{"compound": "near-surface F out-diffusion in Rh(110)", "system": "1.6 F/nm², most stable site at 2.15–4.3 Å depth → most stable site at depth ≤ 2.15 Å", "method": "rev-vdW-DF2 + harmonic transition-state theory", "remark": "not checked against measurements", "log₁₀ rate constant (s⁻¹) at 200 °C": 13.0, "log₁₀ rate constant (s⁻¹) at 300 °C": 13.0, "log₁₀ rate constant (s⁻¹) at 400 °C": 13.1}